Calculated properties

At the HSE06 level, K2LiInAs2 in Cmce shows a computed band gap of 1.34 eV.
According to PET-MAD-S 1.6 (machine-learned potential), HgZn4S2Te3 in R3m has a ΔH_f of -0.58 eV atom⁻¹.
According to SevenNet-l3i5+D3(BJ) (machine-learned potential), Sn6SiGe7 in R3m has an arithmetic mean of the Voigt and Reuss shear moduli of 15.77 GPa, an isotropic Young's modulus in the Voigt–Reuss–Hill (VRH) scheme of 43.27 GPa, an elastic constant C11 of 77.54 GPa, an elastic constant C12 of 43.26 GPa, an elastic constant C13 of 44.05 GPa and an elastic constant C33 of 88.50 GPa.
At the BEEF-vdW level, Co6BSnPb in F-43m shows a net spin moment of 0.36 μ_B/atom.